| formula | method | remark | reaction barrier referenced to the separately adsorbed reactants [eV] |
|---|---|---|---|
| conversion of adsorbed CH$_{3}$C(CH)CHC(CH$_{2}$)CH$_{3}$ and adsorbed oxygen into adsorbed CH$_{3}$C(C)CHC(CH$_{2}$)CH$_{3}$ and adsorbed OH on Ru(0001) | optB88-vdW//rev-vdW-DF2 | the same calculation in rev-vdW-DF2 missed its lab check | 1.43 |